Relaxed structures from a DFT study of interstitial Ni at the Ga core of the 90° Shockley partial in GaP (F-43m)

They can include metastable forms and reference structures, such as a clean host or a free molecule. Learned potentials proposed many of the starting structures, and made any amorphous part.

The defect in the dipole's cell (Ga288NiP288), relaxed in r2SCAN:
577
Lattice="18.8726 -18.9398 0.0166 21.1277 18.9398 -0.0294 0 0 15.4207" pbc="T T T"
P 15.07 -13.013 0.01
Ga 17.303 -12.22 0.011
P 10.558 -9.857 0.018
P 17.275 -9.854 0.008
P 23.916 -9.832 0.003
Ga 19.506 -9.068 0.008
P 19.545 -6.703 0.008
P 26.158 -6.717 0.006
Ga 28.374 -5.965 0.024
Ga 8.26 -5.882 0.013
Ga 15.102 -5.901 0.001
Ga 21.773 -5.91 0.006
P 28.439 -3.595 0.018
P 34.83 -3.65 -0.008
P 8.167 -3.524 0.004
P 15.231 -3.54 -0.001
P 21.899 -3.545 0.003
Ga 3.651 -2.754 0.005
Ga 17.502 -2.754 0.002
Ga 24.129 -2.751 -0.004
P 3.276 -0.402 0.036
P 17.853 -0.406 -0.004
Ga 1.035 0.399 -0.002
Ga 7.588 0.39 0.018
P 34.076 2.714 0.002
P 20.338 2.763 -0.001
P 13.806 2.894 0.004
Ga 16.002 3.61 0.003
Ga 22.577 3.566 -0.005
Ga 36.303 3.564 -0.014
P 16.069 5.95 0.011
P 22.682 5.925 -0.001
P 29.43 5.867 0.033
Ga 11.666 6.697 -0.012
Ga 18.274 6.721 0.002
Ga 24.922 6.706 0.003
Ga 31.676 6.69 -0.001
P 11.664 9.039 -0.003
P 18.292 9.074 0.005
P 24.953 9.072 -0.002
Ga 13.871 9.804 0.031
Ga 20.501 9.868 -0.005
Ga 27.189 9.865 0.008
P 20.461 12.228 -0.01
P 27.161 12.233 -0.01
Ga 16.045 12.94 -0.005
Ga 22.676 13.021 -0.015
P 22.562 15.38 -0.027
Ga 18.121 16.148 -0.023
Ga 29.415 3.478 0.088
P 13.848 12.153 0.071
Ga 30.659 -2.895 0.225
Ga 13.467 0.589 0.202
P 31.262 -0.601 0.748
Ga 11.239 0.477 1.14
P 33.328 -0.601 1.641
P 11.767 -3.435 1.789
P 10.483 2.812 1.848
P 16.318 -16.17 1.932
Ga 18.536 -15.369 1.935
P 18.425 -13.011 1.935
P 25.031 -12.969 1.914
Ga 13.913 -12.252 1.938
Ga 20.643 -12.222 1.934
P 13.91 -9.867 1.933
P 20.611 -9.861 1.933
P 27.214 -9.864 1.922
Ga 16.155 -9.068 1.938
Ga 22.824 -9.064 1.934
Ga 29.435 -9.145 1.934
Ga 9.439 -9.028 1.95
P 29.429 -6.809 1.939
P 16.197 -6.695 1.941
P 22.856 -6.706 1.932
P 9.45 -6.634 1.934
Ga 18.444 -5.912 1.937
Ga 25.073 -5.935 1.93
Ga 11.712 -5.819 1.87
P 25.169 -3.572 1.924
P 4.822 -3.528 1.942
P 18.575 -3.547 1.94
Ga 33.749 -2.924 1.932
Ga 27.382 -2.822 1.938
Ga 14.119 -2.697 1.904
Ga 20.822 -2.744 1.927
P 27.71 -0.461 1.868
P 21.154 -0.391 1.908
Ga 4.418 0.406 1.942
Ga 16.862 0.398 1.948
Ga 23.415 0.41 1.859
Ga 37.752 0.411 1.889
P 4.053 2.764 1.913
P 17.043 2.762 1.93
P 23.699 2.763 1.912
Ga 32.836 3.436 1.93
Ga 25.978 3.527 1.919
Ga 6.217 3.626 1.891
Ga 12.675 3.618 1.923
Ga 19.256 3.56 1.93
P 32.791 5.839 1.918
P 19.36 5.92 1.929
P 26.054 5.9 1.925
P 12.743 5.96 1.934
Ga 8.366 6.733 1.889
Ga 14.959 6.698 1.939
Ga 21.578 6.718 1.927
P 21.611 9.081 1.925
P 28.333 9.067 1.937
Ga 17.179 9.837 1.934
Ga 23.837 9.875 1.924
P 17.144 12.193 1.932
P 23.808 12.24 1.916
Ga 19.342 13 1.919
Ga 26.038 13.047 1.92
P 19.231 15.36 1.905
Ga 21.424 16.17 1.9
P 21.105 18.531 1.898
Ga 31.625 -6.06 2.041
Ga 7.055 -2.68 1.967
P 14.669 -0.383 1.969
P 6.691 -0.33 2.04
Ga 28.309 6.677 1.964
P 14.976 9.046 1.954
P 30.489 2.656 2.066
P 31.586 -3.72 2.173
Ga 29.861 0.366 2.377
Ni 9.975 1.024 3.022
P 11.416 -0.464 3.592
Ga 26.604 0.387 3.747
Ga 34.298 0.388 3.714
P 12.815 -6.637 3.834
Ga 24.12 -2.763 3.848
Ga 10.753 -2.706 3.8
P 3.304 -0.398 3.849
P 24.399 -0.405 3.822
P 36.593 -0.414 3.756
Ga 1.074 0.406 3.834
P 34.047 2.737 3.836
P 13.735 2.754 3.834
Ga 9.426 3.644 3.809
Ga 22.591 3.561 3.844
Ga 36.296 3.552 3.823
P 22.695 5.927 3.849
P 9.455 6.001 3.822
Ga 24.935 6.717 3.85
P 24.975 9.091 3.848
P 20.456 12.218 3.846
P 27.217 12.291 3.843
Ga 22.67 13.015 3.841
P 22.553 15.374 3.829
Ga 18.122 16.169 3.823
P 19.642 -16.173 3.861
Ga 21.848 -15.374 3.864
P 15.066 -13.024 3.861
P 21.741 -13.017 3.862
Ga 17.301 -12.228 3.861
Ga 23.943 -12.221 3.858
P 10.558 -9.866 3.872
P 17.277 -9.863 3.86
P 23.904 -9.869 3.859
Ga 19.507 -9.074 3.86
Ga 26.114 -9.111 3.853
Ga 12.794 -9.028 3.853
P 26.116 -6.77 3.858
P 19.548 -6.711 3.859
Ga 28.336 -6.091 3.865
Ga 15.081 -5.873 3.866
Ga 21.772 -5.913 3.857
Ga 8.336 -5.778 3.867
P 28.33 -3.769 3.853
P 21.895 -3.551 3.852
P 34.839 -3.622 3.877
P 15.182 -3.502 3.873
P 8.354 -3.369 3.865
Ga 3.635 -2.757 3.858
Ga 17.475 -2.737 3.865
P 17.843 -0.39 3.915
Ga 13.582 0.378 3.891
Ga 20.094 0.406 3.867
P 27.075 2.717 3.872
P 20.351 2.764 3.853
P 7.211 2.942 3.867
Ga 15.944 3.541 3.852
P 16.041 5.902 3.863
P 29.425 5.86 3.918
Ga 11.66 6.739 3.854
Ga 18.253 6.693 3.855
Ga 31.677 6.678 3.854
P 11.662 9.076 3.861
P 18.282 9.052 3.857
Ga 13.881 9.8 3.888
Ga 20.492 9.856 3.852
Ga 27.215 9.903 3.857
P 13.867 12.137 3.927
Ga 16.046 12.959 3.866
Ga 7.787 0.652 3.954
Ga 29.4 3.471 3.985
Ga 30.446 -2.923 4.103
P 29.88 -0.614 4.645
Ga 10.126 0.579 5.319
P 27.806 -0.604 5.513
P 33.42 -0.466 5.689
Ga 37.728 0.402 5.695
P 10.524 2.871 5.734
P 21.116 18.542 5.723
P 16.297 -16.177 5.782
Ga 18.523 -15.379 5.787
P 18.416 -13.018 5.791
P 25.026 -12.947 5.811
Ga 13.946 -12.215 5.788
Ga 20.637 -12.229 5.791
P 20.604 -9.867 5.79
P 13.926 -9.844 5.778
P 27.215 -9.848 5.787
Ga 16.168 -9.06 5.786
Ga 22.817 -9.072 5.785
Ga 29.433 -9.12 5.806
Ga 9.439 -9.032 5.799
P 29.43 -6.781 5.814
P 16.209 -6.695 5.78
P 22.844 -6.716 5.787
P 9.449 -6.639 5.796
Ga 25.061 -5.96 5.786
Ga 18.453 -5.912 5.785
Ga 11.715 -5.844 5.793
P 18.585 -3.552 5.781
P 25.135 -3.606 5.784
P 4.812 -3.538 5.778
P 11.775 -3.464 5.798
Ga 27.344 -2.913 5.763
Ga 33.731 -2.832 5.789
Ga 7.034 -2.679 5.766
Ga 14.092 -2.684 5.827
Ga 20.83 -2.749 5.782
P 21.164 -0.398 5.788
P 6.575 -0.339 5.761
Ga 4.353 0.409 5.781
Ga 16.704 0.402 5.841
Ga 23.392 0.42 5.768
P 4.045 2.772 5.787
P 17.024 2.758 5.785
P 23.683 2.772 5.78
Ga 19.25 3.549 5.777
Ga 32.918 3.543 5.803
Ga 12.729 3.596 5.768
Ga 25.946 3.554 5.775
Ga 6.2 3.654 5.814
P 12.754 5.945 5.769
P 19.356 5.914 5.782
P 26.043 5.919 5.785
P 32.841 5.91 5.78
Ga 8.364 6.75 5.753
Ga 14.964 6.698 5.793
Ga 21.578 6.711 5.776
Ga 28.295 6.701 5.819
P 14.979 9.046 5.812
P 21.611 9.075 5.777
P 28.328 9.082 5.792
Ga 17.185 9.831 5.785
Ga 23.838 9.868 5.775
P 17.154 12.183 5.782
P 23.807 12.234 5.767
Ga 19.345 13.009 5.771
Ga 26.036 13.039 5.764
P 19.233 15.372 5.755
Ga 21.429 16.179 5.754
Ga 31.635 -6.046 5.867
P 30.683 2.703 5.926
P 31.604 -3.704 5.95
P 14.417 -0.333 5.952
Ga 31.284 0.409 6.23
P 9.77 -0.395 7.42
Ga 10.411 -2.697 7.62
P 24.553 -0.404 7.633
Ga 26.856 0.39 7.584
Ga 34.534 0.374 7.569
P 19.63 -16.175 7.719
Ga 21.831 -15.374 7.725
P 15.07 -13.014 7.72
P 21.743 -13.01 7.72
Ga 17.303 -12.22 7.72
Ga 23.934 -12.169 7.724
P 10.558 -9.859 7.73
P 17.276 -9.855 7.718
P 23.914 -9.823 7.72
Ga 12.805 -9.061 7.714
Ga 19.507 -9.068 7.718
Ga 26.133 -9.063 7.712
P 12.85 -6.689 7.697
P 19.546 -6.704 7.717
P 26.157 -6.709 7.718
Ga 28.375 -5.963 7.734
Ga 8.264 -5.876 7.721
Ga 15.106 -5.905 7.713
Ga 21.773 -5.911 7.716
P 28.439 -3.594 7.728
P 34.832 -3.646 7.702
P 8.174 -3.514 7.714
P 15.236 -3.544 7.71
P 21.9 -3.545 7.712
Ga 17.504 -2.756 7.713
Ga 24.13 -2.751 7.706
Ga 3.661 -2.747 7.716
P 3.327 -0.391 7.737
P 17.852 -0.407 7.717
P 36.738 -0.421 7.653
Ga 1.068 0.402 7.704
Ga 7.568 0.422 7.734
Ga 20.077 0.408 7.698
P 27.112 2.737 7.677
P 34.076 2.715 7.712
P 7.324 2.803 7.697
P 20.338 2.764 7.709
P 13.819 2.892 7.714
Ga 16.01 3.61 7.716
Ga 22.577 3.566 7.705
Ga 36.303 3.564 7.695
Ga 9.488 3.655 7.669
P 22.683 5.926 7.709
P 29.43 5.866 7.743
P 9.455 5.991 7.679
P 16.074 5.952 7.72
Ga 11.671 6.715 7.697
Ga 18.279 6.724 7.712
Ga 24.922 6.708 7.713
Ga 31.676 6.689 7.71
P 11.667 9.054 7.706
P 18.297 9.077 7.715
P 24.955 9.075 7.708
Ga 13.876 9.812 7.74
Ga 20.505 9.871 7.705
Ga 27.191 9.869 7.718
P 20.466 12.232 7.7
P 27.164 12.238 7.701
Ga 16.047 12.945 7.705
Ga 22.681 13.026 7.695
P 22.571 15.387 7.683
Ga 18.123 16.15 7.687
Ga 29.415 3.478 7.799
P 13.851 12.159 7.781
Ga 30.659 -2.894 7.935
Ga 13.399 0.591 7.934
P 31.262 -0.6 8.459
Ga 11.178 0.589 9.006
P 33.328 -0.6 9.35
P 11.78 -3.437 9.502
P 16.316 -16.171 9.643
Ga 18.533 -15.369 9.647
P 18.423 -13.011 9.646
P 25.032 -12.97 9.63
Ga 20.641 -12.221 9.646
P 13.912 -9.873 9.646
P 20.61 -9.86 9.644
P 27.213 -9.85 9.636
Ga 16.156 -9.071 9.648
Ga 22.822 -9.059 9.649
Ga 29.436 -9.14 9.645
P 22.855 -6.703 9.645
P 9.451 -6.629 9.645
Ga 18.446 -5.914 9.647
Ga 25.072 -5.932 9.643
Ga 11.714 -5.823 9.585
P 25.168 -3.57 9.636
Ga 33.75 -2.923 9.643
Ga 27.382 -2.822 9.649
Ga 14.132 -2.697 9.613
Ga 20.825 -2.745 9.637
P 27.711 -0.461 9.579
P 21.157 -0.392 9.618
Ga 23.418 0.41 9.569
Ga 37.758 0.411 9.594
P 4.062 2.768 9.63
P 10.551 2.828 9.559
P 17.046 2.762 9.643
P 23.7 2.763 9.622
Ga 32.835 3.435 9.641
Ga 25.978 3.527 9.629
Ga 6.23 3.622 9.606
Ga 19.258 3.559 9.641
Ga 12.714 3.671 9.619
P 32.791 5.838 9.629
P 19.361 5.92 9.64
P 26.054 5.901 9.635
P 12.761 5.998 9.643
Ga 14.977 6.716 9.648
Ga 21.579 6.719 9.638
Ga 8.36 6.753 9.601
P 21.613 9.082 9.636
P 28.334 9.069 9.647
Ga 17.186 9.845 9.644
Ga 23.838 9.877 9.635
P 17.148 12.199 9.642
P 23.811 12.243 9.627
Ga 19.345 13.004 9.629
Ga 26.04 13.049 9.631
P 19.234 15.363 9.614
Ga 21.427 16.172 9.608
P 21.115 18.533 9.596
Ga 13.913 -12.256 9.65
Ga 9.44 -9.025 9.66
P 29.43 -6.804 9.65
P 16.2 -6.699 9.652
P 4.824 -3.526 9.653
P 18.579 -3.549 9.65
Ga 7.056 -2.68 9.68
P 14.645 -0.381 9.681
Ga 4.435 0.411 9.672
Ga 16.842 0.398 9.661
Ga 28.309 6.679 9.674
P 14.983 9.059 9.663
Ga 31.626 -6.057 9.752
P 6.717 -0.325 9.776
P 30.489 2.656 9.777
P 31.587 -3.718 9.883
Ga 29.862 0.366 10.088
P 11.334 -0.359 11.216
Ga 34.299 0.387 11.422
P 12.818 -6.638 11.543
Ga 10.76 -2.649 11.478
P 24.401 -0.405 11.532
P 36.595 -0.415 11.46
Ga 1.066 0.405 11.54
Ga 26.606 0.387 11.458
P 34.046 2.736 11.546
P 13.742 2.766 11.534
P 7.271 2.899 11.55
Ga 36.295 3.551 11.534
Ga 9.472 3.66 11.499
P 9.461 5.999 11.516
P 22.549 15.372 11.539
Ga 18.122 16.169 11.533
P 19.64 -16.174 11.571
Ga 21.845 -15.374 11.575
P 15.066 -13.027 11.572
P 21.739 -13.017 11.573
Ga 17.3 -12.229 11.571
Ga 23.942 -12.223 11.572
P 10.559 -9.865 11.582
P 17.277 -9.864 11.572
P 23.904 -9.87 11.572
Ga 19.507 -9.074 11.571
Ga 26.112 -9.107 11.568
Ga 12.795 -9.03 11.564
P 26.115 -6.767 11.571
P 19.549 -6.711 11.57
Ga 28.336 -6.091 11.578
Ga 15.084 -5.876 11.575
Ga 21.772 -5.91 11.569
Ga 8.338 -5.768 11.579
P 28.33 -3.769 11.564
P 21.896 -3.55 11.564
P 34.838 -3.622 11.586
P 15.187 -3.506 11.582
P 8.359 -3.354 11.577
Ga 3.631 -2.762 11.569
Ga 24.121 -2.762 11.56
Ga 17.478 -2.739 11.575
P 3.291 -0.404 11.555
P 17.843 -0.391 11.618
Ga 13.539 0.389 11.59
Ga 20.095 0.407 11.574
P 27.075 2.718 11.582
P 20.352 2.764 11.564
Ga 15.95 3.545 11.564
Ga 22.592 3.562 11.555
P 16.043 5.905 11.574
P 22.695 5.928 11.56
P 29.425 5.861 11.628
Ga 11.667 6.743 11.568
Ga 18.255 6.694 11.567
Ga 24.936 6.718 11.56
Ga 31.677 6.679 11.565
P 11.662 9.078 11.573
P 18.283 9.052 11.567
P 24.976 9.092 11.558
Ga 13.882 9.801 11.599
Ga 20.492 9.856 11.563
Ga 27.217 9.905 11.567
P 13.867 12.138 11.638
P 20.455 12.217 11.556
P 27.219 12.294 11.554
Ga 16.046 12.96 11.576
Ga 22.668 13.012 11.552
Ga 29.4 3.472 11.695
Ga 30.446 -2.924 11.814
Ga 7.715 0.589 11.767
P 29.881 -0.615 12.356
Ga 9.935 0.571 12.817
P 27.807 -0.604 13.225
P 33.421 -0.466 13.399
Ga 37.721 0.4 13.402
P 10.506 2.81 13.405
P 21.105 18.539 13.429
P 16.294 -16.179 13.492
Ga 18.52 -15.379 13.497
P 18.415 -13.018 13.501
P 25.032 -12.976 13.51
Ga 13.946 -12.215 13.499
Ga 20.635 -12.229 13.501
P 20.603 -9.867 13.501
P 27.216 -9.861 13.494
P 13.926 -9.844 13.488
Ga 16.168 -9.06 13.497
Ga 22.816 -9.072 13.496
Ga 29.432 -9.125 13.52
Ga 9.44 -9.029 13.508
P 29.429 -6.786 13.526
P 16.209 -6.695 13.492
P 22.844 -6.716 13.498
P 9.45 -6.634 13.505
Ga 25.061 -5.959 13.499
Ga 18.453 -5.912 13.496
Ga 11.711 -5.825 13.488
P 4.799 -3.553 13.488
P 18.586 -3.552 13.492
P 25.135 -3.605 13.496
P 11.769 -3.436 13.483
Ga 27.344 -2.912 13.474
Ga 33.731 -2.833 13.499
Ga 7.018 -2.693 13.483
Ga 14.092 -2.687 13.531
Ga 20.83 -2.749 13.493
P 6.479 -0.377 13.53
P 21.166 -0.397 13.496
Ga 4.289 0.4 13.511
Ga 16.706 0.404 13.537
Ga 23.393 0.421 13.477
P 4.052 2.768 13.488
P 17.024 2.758 13.497
P 23.683 2.772 13.491
Ga 19.251 3.548 13.488
Ga 32.918 3.543 13.513
Ga 6.229 3.615 13.499
Ga 12.708 3.568 13.467
Ga 25.947 3.555 13.485
P 12.746 5.925 13.48
P 19.354 5.912 13.494
P 26.044 5.92 13.495
P 32.841 5.91 13.49
Ga 8.367 6.733 13.461
Ga 14.956 6.688 13.503
Ga 21.577 6.708 13.487
Ga 28.296 6.702 13.529
P 14.974 9.038 13.522
P 21.609 9.072 13.488
P 28.329 9.084 13.502
Ga 17.181 9.826 13.495
Ga 23.835 9.863 13.485
P 17.151 12.179 13.493
P 23.801 12.227 13.478
Ga 19.342 13.005 13.482
Ga 26.028 13.029 13.475
P 19.229 15.369 13.466
Ga 21.424 16.176 13.465
Ga 31.634 -6.049 13.578
P 14.418 -0.337 13.63
P 30.683 2.703 13.637
P 31.604 -3.706 13.661
Ga 31.285 0.409 13.941
P 9.774 -0.413 14.991
Ga 10.395 -2.689 15.312
P 24.551 -0.404 15.344
Ga 26.855 0.391 15.295
Ga 34.534 0.372 15.281
Ga 9.455 3.615 15.344
P 19.629 -16.175 15.425
Ga 21.834 -15.375 15.427
P 21.743 -13.011 15.427
Ga 23.938 -12.181 15.423
Ga 12.803 -9.053 15.419
Ga 26.135 -9.073 15.421
P 12.844 -6.677 15.397
P 36.737 -0.423 15.366
Ga 20.079 0.408 15.404
P 27.112 2.737 15.387
P 7.302 2.771 15.407
P 9.454 5.96 15.38
